Within PBE0-D3(BJ)/SMD//B3LYP-D4, the aqueous reaction CH3COOH + Al(OH)2(OAl(OH)2(H2O))(H2O) → Al(OH)2(OC(O)(CH3))(H2O) + Al(OH)3(H2O) (undissociated molecules at 1 mol/L in pure water, no explicit solvent) (remark: checked against only a few measurements) is found to have a Gibbs energy of reaction at 25 °C of 30.1 kJ/mol.
Within DLPNO-CCSD(T)/CBS//B3LYP-D4 plus ωB97M-V/SMD solvation, CH3C(O)OOH + Si(SiH3)3(SiH2OH) → CH3COOH + Si(SiH3)3(OSiH2OH) (in water) (undissociated molecules at 1 mol/L in pure water, no explicit solvent) (remark: checked against only a few measurements) is found to have a Gibbs energy of reaction at 25 °C of -506.2 kJ/mol.
the aqueous reaction H15FSi10 (SMILES F[SiH]1[SiH]2[SiH2][SiH]3[SiH2][SiH]([SiH2]2)[SiH2][SiH]1[SiH2]3) + H2O2 → H15FOSi10 (SMILES F[SiH]1O[SiH]2[SiH2][SiH]3[SiH2][SiH]([SiH2]2)[SiH2][SiH]1[SiH2]3) + H2O (undissociated molecules at 1 mol/L in pure water, no explicit solvent) was studied in ωB97M-V/C-PCM//B3LYP-D4 (remark: checked against only a few measurements), where its Gibbs energy of reaction at 25 °C equals -502.4 kJ/mol.
the aqueous reaction HF + Si(OH)3(SiH2OH) → SiH3(OH) + SiF(OH)3 (undissociated molecules at 1 mol/L in pure water, no explicit solvent) was studied in LC-ωPBE-D3(BJ)/SMD//B3LYP-D4 (remark: checked against only a few measurements; the continuum hydrates HF too weakly), where its Gibbs energy of reaction at 25 °C equals -157.8 kJ/mol.
Within LC-ωPBE-D3(BJ)/SMD//B3LYP-D4, HF + SiH(OH)2(NHSiH3) → SiH3(NH2) + SiHF(OH)2 (in water) (undissociated molecules at 1 mol/L in pure water, no explicit solvent) (remark: checked against only a few measurements; the continuum hydrates HF too weakly) is found to have a Gibbs energy of reaction at 25 °C of -69.1 kJ/mol.
the aqueous-phase reaction of In(OH)2(NHIn(OH)2(H2O))(H2O) with H2O to give In(OH)2(NH2)(H2O) and In(OH)3(H2O) (undissociated molecules at 1 mol/L in pure water, no explicit solvent) was studied in r²SCAN-D4/SMD//B3LYP-D4 (remark: checked against only a few measurements), where its Gibbs energy of reaction at 25 °C equals -3.0 kJ/mol.
the aqueous reaction HF + GeHF(SiH3)2 → GeHF2(SiH3) + SiH4 (undissociated molecules at 1 mol/L in pure water, no explicit solvent) was studied in ωB97M-V/SMD//B3LYP-D4 (remark: checked against only a few measurements; the continuum hydrates HF too weakly), where its Gibbs energy of reaction at 25 °C equals -58.6 kJ/mol and its electronic energy of reaction equals -49.7 kJ/mol.
the aqueous reaction H2SO4 + Ga(OH)2(OGa(OH)2(H2O))(H2O) → S(O)2(OH)(OGa(OH)2(H2O)) + Ga(OH)3(H2O) (undissociated molecules at 1 mol/L in pure water, no explicit solvent) was studied in DLPNO-CCSD(T)/CBS//B3LYP-D4 plus ωB97M-V/SMD solvation (remark: checked against only a few measurements), where its Gibbs energy of reaction at 25 °C equals -17.2 kJ/mol.
Within DLPNO-CCSD(T)/CBS//B3LYP-D4 plus ωB97M-V/SMD solvation, CH3C(O)OOH + Si(OH)(AsH2)(SiH3)2 → CH3COOH + Si(OH)(AsH2)(SiH3)(OSiH3) (in water) (undissociated molecules at 1 mol/L in pure water, no explicit solvent) (remark: checked against only a few measurements) is found to have a Gibbs energy of reaction at 25 °C of -531.7 kJ/mol.
the aqueous reaction Si(NH2)(OSiH3)3 + H3PO4 → Si(NH2)(OSiH3)2(OP(O)(OH)2) + SiH3(OH) (undissociated molecules at 1 mol/L in pure water, no explicit solvent) was studied in LC-ωPBE-D3(BJ)/SMD//B3LYP-D4 (remark: checked against only a few measurements), where its Gibbs energy of reaction at 25 °C equals -4.0 kJ/mol.
H2O2 + SiH3(GeH3) → H2O + SiH2(OH)(GeH3) (in water) (undissociated molecules at 1 mol/L in pure water, no explicit solvent) was studied in LC-ωPBE-D3(BJ)/SMD//B3LYP-D4 (remark: checked against only a few measurements), where its Gibbs energy of reaction at 25 °C equals -407.7 kJ/mol.
CH3C(O)OOH + SiH(GeH3)2(SiH3) → CH3COOH + SiH(GeH3)2(OSiH3) (in water) (undissociated molecules at 1 mol/L in pure water, no explicit solvent) was studied in PBE0-D3(BJ)/SMD//B3LYP-D4 (remark: checked against only a few measurements), where its Gibbs energy of reaction at 25 °C equals -455.3 kJ/mol.
HF + SiH(OH)3 → SiF(OH)3 + H2 (in water) (undissociated molecules at 1 mol/L in pure water, no explicit solvent) was studied in DLPNO-CCSD(T)/CBS//B3LYP-D4 plus ωB97M-V/SMD solvation (remark: checked against only a few measurements; the continuum hydrates HF too weakly), where its Gibbs energy of reaction at 25 °C equals -122.8 kJ/mol.
Si(OH)3(OCH3) + HF → CH3OH + SiF(OH)3 (in water) (undissociated molecules at 1 mol/L in pure water, no explicit solvent) was studied in LC-ωPBE-D3(BJ)/SMD//B3LYP-D4 (remark: checked against only a few measurements; the continuum hydrates HF too weakly), where its Gibbs energy of reaction at 25 °C equals -42.4 kJ/mol.
H2O + GeH(OH)(SiH3)2 → GeH(OH)2(SiH3) + SiH4 (in water) (undissociated molecules at 1 mol/L in pure water, no explicit solvent) was studied in r²SCAN-D4/SMD//B3LYP-D4 (remark: checked against only a few measurements), where its Gibbs energy of reaction at 25 °C equals -27.5 kJ/mol.
the aqueous reaction HCl + Si(OH)2(SiH3)2 → SiCl(OH)2(SiH3) + SiH4 (undissociated molecules at 1 mol/L in pure water, no explicit solvent) was studied in ωB97M-V/C-PCM//B3LYP-D4 (remark: checked against only a few measurements), where its Gibbs energy of reaction at 25 °C equals -122.8 kJ/mol.
Within DLPNO-CCSD(T)/CBS//B3LYP-D4 plus ωB97M-V/SMD solvation, the aqueous-phase reaction between HCl and V(O)(OH)2(OV(O)(OH)2) producing V(O)Cl(OH)2 and V(O)(OH)3 (undissociated molecules at 1 mol/L in pure water, no explicit solvent) (remark: checked against only a few measurements; a large T1 diagnostic) is found to have a Gibbs energy of reaction at 25 °C of -12.7 kJ/mol.
HF + Si(OH)(SiH3)2(SnH3) → SiF(OH)(SiH3)(SnH3) + SiH4 (in water) (undissociated molecules at 1 mol/L in pure water, no explicit solvent) was studied in ωB97M-V/SMD//B3LYP-D4 (remark: checked against only a few measurements; the continuum hydrates HF too weakly), where its Gibbs energy of reaction at 25 °C equals -132.0 kJ/mol and its electronic energy of reaction equals -125.0 kJ/mol.
S(O)2(OH)(OOH) + SiH2(SiH3)2 → H2SO4 + SiH2(SiH3)(OSiH3) (in water) (undissociated molecules at 1 mol/L in pure water, no explicit solvent) was studied in ωB97M-V/C-PCM//B3LYP-D4 (remark: checked against only a few measurements), where its Gibbs energy of reaction at 25 °C equals -513.3 kJ/mol.
Within DLPNO-CCSD(T)/CBS//B3LYP-D4 plus ωB97M-V/SMD solvation, H2O2 + GeF3(OSiH3) → GeF3(OOH) + SiH3(OH) (in water) (undissociated molecules at 1 mol/L in pure water, no explicit solvent) (remark: checked against only a few measurements) is found to have a Gibbs energy of reaction at 25 °C of 28.8 kJ/mol.
CH3C(O)OOH + SiH(GeH3)(SiH3)2 → CH3COOH + Si(OH)(GeH3)(SiH3)2 (in water) (undissociated molecules at 1 mol/L in pure water, no explicit solvent) was studied in ωB97M-V/SMD//B3LYP-D4 (remark: checked against only a few measurements), where its Gibbs energy of reaction at 25 °C equals -396.4 kJ/mol and its electronic energy of reaction equals -404.1 kJ/mol.
Within LC-ωPBE-D3(BJ)/SMD//B3LYP-D4, Si(CH3)3(OSiH3) + HCl → SiCl(CH3)3 + SiH3(OH) (in water) (undissociated molecules at 1 mol/L in pure water, no explicit solvent) (remark: checked against only a few measurements) is found to have a Gibbs energy of reaction at 25 °C of -6.1 kJ/mol.
the aqueous reaction H2O + Si(OH)3(OSiF2(OSi(OH)3)) → Si(OH)4 + Si(OH)3(OSiF2(OH)) (undissociated molecules at 1 mol/L in pure water, no explicit solvent) was studied in DLPNO-CCSD(T)/CBS//B3LYP-D4 plus ωB97M-V/SMD solvation (remark: checked against only a few measurements), where its Gibbs energy of reaction at 25 °C equals 5.0 kJ/mol.
Within r²SCAN-D4/SMD//B3LYP-D4, the aqueous-phase reaction of Zn(OH)(OZn(OH)(H2O)2)(H2O)2 with HBr to give ZnBr(OH)(H2O)2 and Zn(OH)2(H2O)2 (undissociated molecules at 1 mol/L in pure water, no explicit solvent) (remark: checked against only a few measurements) is found to have a Gibbs energy of reaction at 25 °C of -56.0 kJ/mol.
the aqueous reaction SiF(SiH3)3 + H3PO4 → HF + Si(SiH3)3(OP(O)(OH)2) (undissociated molecules at 1 mol/L in pure water, no explicit solvent) was studied in r²SCAN-D4/SMD//B3LYP-D4 (remark: checked against only a few measurements; the continuum hydrates HF too weakly), where its Gibbs energy of reaction at 25 °C equals 36.1 kJ/mol.
Within ωB97M-V/C-PCM//B3LYP-D4, H2O2 + SiH(OH)(GeH3)(SiH3) → H2O + Si(OH)2(GeH3)(SiH3) (in water) (undissociated molecules at 1 mol/L in pure water, no explicit solvent) (remark: checked against only a few measurements) is found to have a Gibbs energy of reaction at 25 °C of -430.5 kJ/mol.
HF + GeH(OH)(SiH3)2 → GeHF(OH)(SiH3) + SiH4 (in water) (undissociated molecules at 1 mol/L in pure water, no explicit solvent) was studied in DLPNO-CCSD(T)/CBS//B3LYP-D4 plus ωB97M-V/SMD solvation (remark: checked against only a few measurements; the continuum hydrates HF too weakly), where its Gibbs energy of reaction at 25 °C equals -56.2 kJ/mol.
the aqueous reaction HF + Si(OH)3(CH2OH) → CH3OH + SiF(OH)3 (undissociated molecules at 1 mol/L in pure water, no explicit solvent) was studied in r²SCAN-D4/SMD//B3LYP-D4 (remark: checked against only a few measurements; the continuum hydrates HF too weakly), where its Gibbs energy of reaction at 25 °C equals -159.0 kJ/mol.
the aqueous-phase reaction between HF and Sn(OH)3(OGa(OH)2(H2O)) producing Ga(OH)3(H2O) and SnF(OH)3 (undissociated molecules at 1 mol/L in pure water, no explicit solvent) was studied in LC-ωPBE-D3(BJ)/SMD//B3LYP-D4 (remark: checked against only a few measurements; the continuum hydrates HF too weakly), where its Gibbs energy of reaction at 25 °C equals -26.4 kJ/mol.
Within DLPNO-CCSD(T)/CBS//B3LYP-D4 plus ωB97M-V/SMD solvation, H2O2 + SiH2(OH)(SiH3) → H2O + SiH2(OH)(OSiH3) (in water) (undissociated molecules at 1 mol/L in pure water, no explicit solvent) (remark: checked against only a few measurements) is found to have a Gibbs energy of reaction at 25 °C of -546.7 kJ/mol.
Within LC-ωPBE-D3(BJ)/SMD//B3LYP-D4, H2O + Si(OH)(PH2)(SiH3)2 → Si(OH)2(PH2)(SiH3) + SiH4 (in water) (undissociated molecules at 1 mol/L in pure water, no explicit solvent) (remark: checked against only a few measurements) is found to have a Gibbs energy of reaction at 25 °C of -92.3 kJ/mol.
Within LC-ωPBE-D3(BJ)/SMD//B3LYP-D4, the aqueous reaction Si(OH)2(NH2)(N(SiH3)2) + H3PO4 → Si(OH)2(NH2)(OP(O)(OH)2) + SiH3(NHSiH3) (undissociated molecules at 1 mol/L in pure water, no explicit solvent) (remark: checked against only a few measurements) is found to have a Gibbs energy of reaction at 25 °C of -45.0 kJ/mol.